Within DFT (LDA), tetragonal LaSi2TaO8 (I-4) (remark: doubtful: it includes the strain energy of another functional's geometry) is found to have an enthalpy of formation of -3.26 eV/atom.
trigonal ZrTi2Pt3Si3 (P3m1) (under biaxial strain of -1% in the (0001) plane) was studied in SCAN+rVV10, where its strain energy equals 3.934 meV/atom and its avg. in-plane stress (+ = tension) equals -3.464 GPa.